Computed values

Task: estimate the r2SCAN result for InGaB₄As₆ (Cm, no. 8) (uniaxial strain ε = -1% along [001]).
Answer: E_strained − E_unstrained 1.114 meV atom⁻¹ and longitudinal stress in uniaxial tension (+) or compression (−) -2.054 GPa

Task: estimate the MACE-MPA-0+D3(BJ) (machine-learned potential) result for InAlO₃ (R3c, no. 161) (-1% isotropic strain within the (101̄0) plane).
Answer: E_strained − E_unstrained 1.932 meV atom⁻¹ and average in-plane stress (tensile positive) -3.027 GPa

Q: What does PET-OMat-S (machine-learned potential) give for NbAu (P4/mmm, no. 123) (+2% isotropic strain within the (001) plane)?
A: The E_strained − E_unstrained is 10.66 meV atom⁻¹ and the average in-plane stress (tensile positive) is 5.024 GPa.

Q: What does PBEsol give for Cd5MgSe4Te2 (P3m1) (+1.6% uniaxial strain along [11-20], other dimensions held)?
A: The E_strained − E_unstrained is 1.290 meV atom⁻¹ and the longitudinal stress in uniaxial tension (+) or compression (−) is 1.048 GPa.

Task: estimate the GFN1-xTB (tight binding) result for In3AlNAs3 (P3m1) (+1.2% biaxial strain in the (0001) plane).
Answer: E_strained − E_unstrained 1.904 meV atom⁻¹ and average in-plane stress (tensile positive) 1.091 GPa

Task: estimate the SevenNet-l3i5 (machine-learned potential) result for A15 Nb₃Au ((001) plane strained biaxially by -3.6%, remaining dimensions unchanged).
Answer: E_strained − E_unstrained 66.47 meV atom⁻¹ and average in-plane stress (tensile positive) -17.65 GPa

Q: What does PET-OMAD-S (machine-learned potential) give for Sc₂PdSi₂ (C2/m, no. 12) (uniaxial ε_[001] = +2.4%, ε⊥ = 0)?
A: The E_strained − E_unstrained is 5.340 meV atom⁻¹ and the longitudinal stress in uniaxial tension (+) or compression (−) is 4.109 GPa.

Q: What does SevenNet-l3i5 (machine-learned potential) give for PtRhCo₈ (P4/m, no. 83) (+3% isotropic strain within the (001) plane)?
A: The E_strained − E_unstrained is 6.018 meV atom⁻¹ and the average in-plane stress (tensile positive) is 2.306 GPa.

Task: estimate the r2SCAN result for B1 YN (-0.5% isotropic strain within the (111) plane).
Answer: E_strained − E_unstrained 0.890 meV atom⁻¹ and average in-plane stress (tensile positive) -1.967 GPa

Q: What does GAM give for Cd2Be4Se3Te3 (P3m1) (+2.4% biaxial strain in the (0001) plane, other dimensions held)?
A: The E_strained − E_unstrained is 7.873 meV atom⁻¹ and the average in-plane stress (tensile positive) is 2.210 GPa.

Task: estimate the EAM (force field) result for Fe₅Pt₄Ni (P4/mmm, no. 123) (uniaxial strain ε = +1.5% along [001]).
Answer: E_strained − E_unstrained 0.410 meV atom⁻¹ and longitudinal stress in uniaxial tension (+) or compression (−) 0.723 GPa

Q: What does LDA give for Sr₄Te₃S (Pm3̄m, no. 221) (uniaxial strain ε = -1% along [001])?
A: The E_strained − E_unstrained is 1.250 meV atom⁻¹ and the longitudinal stress in uniaxial tension (+) or compression (−) is -1.068 GPa.

Task: estimate the PBEsol result for Ti2MnIr2PdAl2 (P-4m2) (+0.8% biaxial strain in the (001) plane) (remark: doubtful).
Answer: E_strained − E_unstrained 1.098 meV atom⁻¹

Task: estimate the PBEsol result for InGaPAs (Cm) (+2% uniaxial strain along [001]).
Answer: E_strained − E_unstrained 2.695 meV atom⁻¹ and longitudinal stress in uniaxial tension (+) or compression (−) 1.846 GPa

Q: What does r2SCAN+D3(BJ) give for LiH₃O₂ (C2/m, no. 12) (-1.5% isotropic strain within the (001) plane)?
A: The E_strained − E_unstrained is 1.082 meV atom⁻¹ and the average in-plane stress (tensile positive) is -0.972 GPa.

Task: estimate the GFN1-xTB (tight binding) result for skippenite (Bi₂Se₂Te) (uniaxial ε_[0001] = +3.6%, ε⊥ = 0).
Answer: E_strained − E_unstrained 3.628 meV atom⁻¹ and longitudinal stress in uniaxial tension (+) or compression (−) 0.990 GPa